First-principles data

CaMg₂Sb₂ (calcium magnesium antimonide) in P3̄m1, at 8 GPa by HSE06@PBE → calculated lowest direct bandgap 2.052 eV
InSiTe₃ in P3̄1m, -1.6% uniaxial strain along [1-100] by HSE06+D3 → calculated band-gap energy 1.01 eV
AlGaInBAs₄ in I4̄, on the lattice of InGaAlBP4 by r2SCAN meta-GGA → lowest Γ-point phonon frequency excluding acoustic modes (imaginary reported as negative) 75.65 cm^-1
Mg₂CdZnO₄ (magnesium cadmium zinc oxide) in Cm by DFT (PBEsol) → aggregate shear-wave velocity V_S 2.664 km s⁻¹, Debye characteristic temperature from elastic data 381.9 K
V₇Ge (vanadium germanide) in Pm3̄ by rVV10 → atomic volume 13.7 Å3/atom
Al₂PAs in Pmc2₁, at 2 GPa by GFN1-xTB (tight binding) → atomic volume 20.9 Å3/atom
BaSbO₃ in R3̄, -2.25% biaxial strain in the (11-20) plane by DFT (PBEsol) → total energy per atom referenced to zero strain 9.671 meV/atom, average in-plane stress (σ_xx + σ_yy)/2 (tensile > 0) -4.930 GPa
IrNiSi (iridium nickel silicide) in P4₂/mmc by GAM → atomic volume 13.6 Å3/atom
ScRb₂CsP₂O₈ in P3̄m1 by r²SCAN+D3(BJ)-ATM (remark: doubtful) → hole effective mass (harmonic mean over directions) 2.757 mₑ
Al₂In₃PSb₄ in R3m, +1% biaxial strain in the (0001) plane by HSE06 hybrid DFT → calculated lowest direct bandgap 0.284 eV
Hg₃Mg₃S₄Te₂ in P3m1 by r²SCAN+SOC → E_form -0.74 eV per atom
MgZnCdSe₃ (magnesium zinc cadmium selenide) in P2₁ by r2SCAN meta-GGA → atomic volume 25.8 Å3/atom
Hf₂Sn₃S₁₀ (hafnium tin sulfide) in P3̄m1, +5.4% shear strain between [11-20] and [0001] by rVV10 → calculated band-gap energy 0.85 eV
CsRb2KH4 in P4/mmm, -4.5% biaxial strain in the (001) plane by WC → calculated lowest direct bandgap 2.058 eV
AlGa₃Te₄ (aluminum gallium telluride) in Pm3̄m by r2SCAN meta-GGA → atomic volume 25.0 Å3/atom
In4GaAs3Sb2 in R3m, +0.5% biaxial strain in the (11-20) plane by r2SCAN meta-GGA → lowest Γ-point phonon frequency excluding acoustic modes (imaginary reported as negative) 27.90 cm^-1
Sr2PdAgN in P4/mmm by DFT (PBEsol) → DOS within ~0.2 eV of E_F 0.473 states/eV per atom, arithmetic mean of the Voigt and Reuss shear moduli 32.46 GPa, polycrystalline Young's modulus (Hill) 83.48 GPa, second-order elastic constant C11 107.5 GPa, second-order elastic constant C12 18.19 GPa, second-order elastic constant C13 43.83 GPa
Ba₂CaRuS₆ (barium calcium ruthenium sulfide) in I4/m by HSE06 hybrid DFT → E_form -1.36 eV per atom
Pb₂C (lead carbide) in I4̄m2 by MS-B86bl (remark: doubtful) → DOS within ~0.2 eV of E_F 0.455 states/eV per atom
Ti-W-Al compound Ti₃WAl₂ in P4/mmm by TPSS → atomic volume 15.9 Å3/atom
In₃Ga₂AlP₆ (indium gallium aluminum phosphide) in P3m1 by HSE12s → calculated lowest direct bandgap 1.420 eV
PbBiVO5 in P-1, at 5 GPa by r2SCAN meta-GGA → low-frequency dielectric constant 34.0
FrK₃I₄ (francium potassium iodide) in Cmmm by PET-MAD-S 1.6 (machine-learned potential) → atomic volume 49.6 Å3/atom
W-Ru compound WRu in P4/nmm by r2SCAN meta-GGA → DOS within ~0.2 eV of E_F 0.958 states/eV per atom